Calculated properties

With HSE06, we obtain for F4LiRh (space group Cmmm, orthorhombic) (+1.2% strain applied along the [010] axis) (remark: without LO-TO splitting) a top optical phonon of 580 cm-1.

Calculations on S4SiSn (space group I-4, tetragonal) with PET-OMat-S (machine-learned potential) yield an elastic constant C44 of 16.90 GPa, a Poisson's ratio (Hill average) of 0.222, a longitudinal speed of sound in a polycrystal of 3.274 km/s, a transverse speed of sound in a polycrystal of 1.958 km/s and an elastic Debye temperature of 215.2 K.

With PBEsol, we obtain for AgMgZr4 (space group P4/mmm, tetragonal) (fixed MgZr4Cu cell) a resistivity from phonons at 300 K (in the basal plane) of 58.60 μΩ cm, a resistivity from phonons at 300 K (along c) of 64.97 μΩ cm, an electron-phonon coupling constant λ of 0.714 and an electrons' mean free path at 300 K of 3.175 nm.

With HSE06, we obtain for BaCu2Mg2 (space group I4/mmm, tetragonal) a lowest optical phonon at the zone centre (negative if imaginary) of 87.37 cm⁻¹.

Calculations on HfS4Sr2 (space group Pbam, orthorhombic) (+1% strain applied along the [010] axis) with PBEsol (remark: without LO-TO splitting) yield a top optical phonon of 330 cm-1.

With MACE-MPA-0 (machine-learned potential), we obtain for AlLa2Ni2 (space group Immm, orthorhombic) a volume of 21 Å³/atom.

Calculations on platinum digermanide (PtGe2) (space group Fm-3m, cubic) with optB86b-vdW yield a density of states within about 0.2 eV of the Fermi level of 0.430 states/eV per atom and a mean Fermi velocity of 7.427 10⁵ m/s.

Calculations on B2Fe3Mn (space group Fmm2, orthorhombic) with PBEsol+DMFT yield a largest lasting moment of a d shell in the paramagnet of 1.531 μB, a largest instantaneous moment of a d shell of 2.439 μB and a mass enhancement of the quasiparticles of 2.535.

Calculations on AlB4N5 (space group I-4, tetragonal) with PET-OMAD-S (machine-learned potential) yield an energy of formation of -1.2 eV/atom.

With r2SCAN, we obtain for Ta2GeP (space group Pc) a volume of 17 Å³/atom.

Calculations on NbPd3W2 (space group P4/mmm, tetragonal) with HSE06 yield a calculated band gap of 0.0 eV.

With HSE06, we obtain for Ba4InP4Tl3 (space group Cm, monoclinic) a calculated smallest direct gap of 1.312 eV and a hole mass (harmonic mean over directions) of 0.456 m_e.

Calculations on LaCo2GeSi (space group I4mm) with PBEsol yield an elastic constant C33 of 153.8 GPa, an elastic constant C44 of 99.98 GPa, a Drude plasma energy (mean over directions) of 3.871 eV, a Drude plasma energy (in the basal plane) of 3.123 eV, a Drude plasma energy (along c) of 5.043 eV and a resistivity times mean free path, ρλ (mean over directions) of 13.70 10⁻¹⁶ Ω m².

Calculations on RbK5P2 (space group P3m1) (-1.5% biaxial strain in the (0001) plane) with r2SCAN yield an energy relative to the unstrained cell of 2.079 meV/atom and a mean in-plane stress, positive in tension of -0.638 GPa.

With PBEsol, we obtain for Ag3Bi6Ni2Pt (space group R-3, rhombohedral) (ε_biax = -1% in the (0001) plane) a lowest optical phonon at the zone centre (negative if imaginary) of 54.39 cm⁻¹.

With r2SCAN, we obtain for Al2InN3 (space group I-4m2, tetragonal) (-1.5% strain applied along the [110] axis) a volume of 12 Å³/atom.

With vdW-DF3-opt2, we obtain for CNbV2 (space group Cmcm, orthorhombic) a calculated band gap of 0.0 eV.

With HSE06, we obtain for Ag2BeO4Sn (space group I-4, tetragonal) a calculated smallest direct gap of 1.641 eV.

With SCAN, we obtain for Mg7Sn (space group P-6m2, hexagonal) a volume of 22 Å³/atom.

With LDA, we obtain for AlCuIr2 (space group Fm-3m, cubic) a density of states within about 0.2 eV of the Fermi level of 0.941 states/eV per atom and a mean Fermi velocity of 3.830 10⁵ m/s.

Calculations on Cs2SeN2 (space group R-3m) with LDA yield a bulk modulus of 20 GPa.

Calculations on AuIr4PdZn6 (space group I4/mmm, tetragonal) (-1% strain applied along the [001] axis) with PBEsol yield a lowest optical phonon at the zone centre (negative if imaginary) of 64.92 cm⁻¹.

With PBEsol, we obtain for Ag2AuIn (space group P4/mmm, tetragonal) (remark: without LO-TO splitting) a top optical phonon of 151 cm-1.

With PBEsol, we obtain for Li3SSe3Ta (space group Cm, monoclinic) a lowest optical phonon at the zone centre (negative if imaginary) of 51.68 cm⁻¹, a mean electronic relative permittivity of 4.861 and a long-wavelength refractive index (mean over directions) of 2.205.

With LDA, we obtain for KLiO2Zn (space group P3m1, trigonal) a calculated smallest direct gap of 1.730 eV.

With r2SCAN, we obtain for lanthanum lutetium oxide (LaLuO3) (space group P-6m2, hexagonal) a mean electron mass of 0.53 m_e.

With HSE06, we obtain for AsZr2 (space group P-62m, hexagonal) an energy of formation of -1.1 eV/atom.

Calculations on AlInSe3 (space group C2/m, monoclinic) (under 1.5 GPa) with HSE06+D3(BJ) yield a lowest optical phonon at the zone centre (negative if imaginary) of 41.99 cm⁻¹.

Calculations on AgIrSc2 (space group P4/mmm, tetragonal) with vdW-DF-cx yield a density of states within about 0.2 eV of the Fermi level of 0.678 states/eV per atom and a mean Fermi velocity of 3.620 10⁵ m/s.

As measured, AgCl (Fm-3m) has an electronic permittivity of 4 (square of refractive index) and a refractive index of 2.01 (at 2000 nm). With AM05, we obtain for silver chloride (AgCl) (space group P42/mnm, tetragonal) (remark: doubtful) a mean electronic relative permittivity of 3.856 and a long-wavelength refractive index (mean over directions) of 1.964.

With optB88-vdW, we obtain for Si6Ta2W (space group C222, orthorhombic) a density of states within about 0.2 eV of the Fermi level of 0.270 states/eV per atom.

Calculations on Ga2In2N3Sb (space group R3m, rhombohedral) (under 4 GPa) with r2SCAN+SOC yield a volume of 17 Å³/atom.